First-principles data

Mo(110) (clean surface), reaction [C5H7O2]* + Mo(C6H6)2 → [C5H7O2]Mo(C6H6)* + C6H6 at a full inhibitor layer of acetylacetone (enol) (bound by Hacac → C5H7O2* + ½ H2; 3.3 per nm²), 10 Pa gas pressure, 1.54 nm² cell by transition-state theory on r2SCAN+rVV10 (remark: not checked against measurements; a structure isn't fully relaxed; from a constrained structure, not a true saddle; the true top may be higher; with estimated vibrations) -> log10 of the reaction probability per impingement at T = 250 °C -19.3
β-Si3N4(0001) with surface group densities of 6.0 nm⁻² for NH2 and 6.0 nm⁻² for NH, etch step (*N)2(*NH)ZrF + H2O(g) → (*N)2ZrF(OH)···*NH2 (H2O adding across the Zr-N back bond (to *NH); Zr in place of the reacting Si atom; the site also has a dative bond to *NH), cell area 1.50 nm² by transition-state theory on rev-vdW-DF2//r2SCAN+rVV10 (remark: r2SCAN+rVV10 missed its lab check on barriers) -> log10 of the forward rate per vacant site (s⁻¹) from the gas at a reactant partial pressure of 1 Torr and 25 °C 5.2, log10 of the forward rate per vacant site (s⁻¹) from the gas at a reactant partial pressure of 1 Torr and 250 °C 3.5, log10 of the forward rate per vacant site (s⁻¹) from the gas at a reactant partial pressure of 1 Torr and 600 °C 2.7, log10 of the forward rate constant (s⁻¹) at 25 °C, starting from the adsorbed reactant 7.0, log10 of the forward rate constant (s⁻¹) at 250 °C, starting from the adsorbed reactant 9.6, log10 of the forward rate constant (s⁻¹) at 600 °C, starting from the adsorbed reactant 11.0
amorphous indium gallium zinc oxide with an atomic ratio of In:Ga:Zn = 3:2:1, O atom (bonded to 2 In, 1 Ga and 1 Zn at 2.05 to 2.26 Å), pristine structure from quench run 1 by LAK on r2SCAN geometries (remark: such values missed their lab check; a learned potential made the glass) -> ¹⁷O quadrupolar coupling constant C_Q -2.52 MHz
clean Si0.5Ge0.5(001)-(2×1) strained to Si (−2.0%), reaction PH3(g) → PH2* + H* (dissociative adsorption) at the two atoms of one dimer (bare Ge and bare Ge), 2.36 nm² supercell by r2SCAN+rVV10 (remark: one random arrangement of the alloy) -> d(P–Ge) at the TS (bond formed) 2.35 Å, d(H–Ge) at the TS (bond formed) 1.93 Å, R(P-H) in the transition-state geometry, bond broken 1.65 Å, lower limit of the transition-state imaginary frequency 901 cm-1
anatase polymorph of TiO2 doped substitutionally with 1 Be (for Ti) and interstitially with 2 H per 8 formula units, most stable configuration found, fully relaxed cell by DFT-LDA (remark: the same calculation in r2SCAN+rVV10 missed its lab check; the rutile cell is partly reconstructed; these methods wrongly put other TiO2 phases below rutile) -> ΔE_tot w.r.t. the rutile-type phase 33.8 meV per formula unit
V_O near the Al2O3/Al0.25Ga0.75N(0001) interface, 2.9 Å from the N-face Al0.25Ga0.75N (000-1) interface (interface 2) into the amorphous Al2O3, bonded to 3 Al by hybrid DFT (HSE06) (remark: one site in one model; a metastable level; includes a wider rearrangement of the stack; a lower structure may be missing; this method missed its lab check) -> +2/+1 trap level above the Al0.25Ga0.75N valence band edge 2.34 eV, trap depth below the Al0.25Ga0.75N conduction band edge, +2/+1 transition 1.37 eV, (+2/+1) charge transition level above the a-Al2O3 VBM 3.14 eV, conduction band minimum of amorphous Al2O3 minus the (+2/+1) charge transition level 2.30 eV
alpha-Al2O3 (space group R-3c), Br_O defect, N↑ − N↓ equivalent to 0 μB at q = +1 and 1 μB at q = 0 by HISS (remark: one charge is never the lowest (negative U); one vibration describes it poorly; from an extrapolated curve; such barriers missed their lab check, and real ones can be far lower) -> classical activation energy for electron capture at charge +1, from the CC diagram 0.67 eV, ΔE_b for e⁻ capture (Marcus), initial charge state +1 0.48 eV
baddeleyite-type HfO2, N_i–H_i center, total magnetic moment 0 μB for q = +2 and 1 μB for q = +1, metastable configuration at q = +1 by DD-r2SCAN (remark: one charge is never the lowest (negative U)) -> (+2/+1) CTL above the VBM 5.53 eV, (+2/+1) CTL below the CBM 1.05 eV
hydrolytic cleavage of the silicon–nitrogen bond of the SiCN model compound Si(OH)3-NHSi(CH3)3 by H3O⁺ in aqueous acid, with 3 extra explicit water molecules and 1 M etchant, via an associative route by ωB97M-V/C-PCM//B3LYP-D4 (remark: this method missed its lab check) -> Gibbs free energy of the reactant complex relative to the separated reactants at 25 °C 1.2 kJ/mol, ΔG_IM relative to the sum of the isolated reactants (adduct intermediate, T = 25 °C) 9.6 kJ/mol, free energy of the second transition state (Si–N bond breaking and 2 hydrogen transfers) with respect to the isolated reactants at 25 °C 42.4 kJ/mol, relative Gibbs energy of the post-reaction complex (25 °C, separated reactants as zero) -64.6 kJ/mol
amorphous SiO2 with 4.1 OH per 100 Å² of surface, reaction [C2H3O2]* + AlMe3 → Me* + [C2H3O2]AlMe2 (AlMe3 = trimethylaluminium) at a full inhibitor layer of acetic acid (bound by AcOH + OH* → C2H3O2* + H2O; 3.4 per nm²), 10 Pa gas pressure, 1.45 nm² cell by transition-state theory on r2SCAN+rVV10 (remark: not checked against measurements; from a constrained structure, not a true saddle; one patch of a glass that a learned potential made; the slab has a lower form; with estimated vibrations) -> log₁₀ of the Arrhenius prefactor for the surface reaction starting from the adsorbed state, in s⁻¹, at 250 °C 13.1, log10(k/s⁻¹) from the adsorbed state at 250 °C 1.1
gaseous GeCl2(OH), name: dichloro(hydroxo)germanium by ωB97X-D3(BJ) -> net atomic charge of germanium in the Hirshfeld scheme 0.42 e, lowest Hirshfeld (stockholder) charge at any one chlorine centre -0.15 e, most positive Cl net atomic charge by Hirshfeld partitioning -0.13 e, Hirshfeld charge on the OH ligand -0.14 e, Hirshfeld spin population on the Ge atom 0.59, Hirshfeld spin population ρ_spin of each Cl 0.14
pseudomorphic cobalt on iridium (110) by r2SCAN+rVV10 (remark: this method missed its lab check on wetting) -> per-atom atomization energy of the first adsorbed monolayer, to free atoms and the bare substrate 5.44 eV, burial energy per atom of the first monolayer, below the substrate's top layer 0.61 eV
NH2- and H-covered AlN(10-10), each outermost Al bearing one NH2 and each outermost N one H, reaction N-H* + ZrCp(NMe2)3 → N-Zr(C5H5)(NMe2)2* + HNMe2 (first ligand exchange), 0.93 nm² supercell by ωB97M-V//r2SCAN+rVV10 (remark: r2SCAN+rVV10 missed its lab check on barriers) -> surface reaction barrier from the adsorbed reactant, E_act 0.99 eV, E_TS relative to separated reactants -0.04 eV, E_b,rev referenced to the adsorbed products 0.35 eV
CoSi2 (space group Fm-3m), Ti_Co defect, chemical potentials bounded by the elemental phases or spontaneous vacancy formation, competing compounds not considered by PBEsol on r2SCAN geometries (remark: not checked against measurements) -> defect formation energy of dissolved Ti, Co-rich chemical potentials, bulk Ti reference 2.38 eV, defect formation energy of dissolved Ti, Si-rich chemical potentials, bulk Ti reference 0.65 eV
amorphous InGaZnO4, O atom (bonded to 2 In and 1 Ga; 2.89 Å from the defect) at interstitial H (charge +1; as a hydroxyl; nearest metals Zn at 2.3 Å, In at 2.5 Å, In at 2.6 Å, Ga at 2.8 Å and Zn at 3.0 Å) by DFT (r2SCAN) (remark: such values missed their lab check; a learned potential made the glass) -> ¹⁷O quadrupolar coupling constant C_Q 3.67 MHz, EFG tensor asymmetry 0.41
free pair of neutral germanium and rhenium atoms, head-on impact, CM-frame energies, lowest electronic state obtained by scalar-relativistic r2SCAN (remark: not checked against measurements) -> r_min(E = 300 eV) 0.892 Å, r_min(E = 1000 eV) 0.665 Å, r_min(E = 3000 eV) 0.4919 Å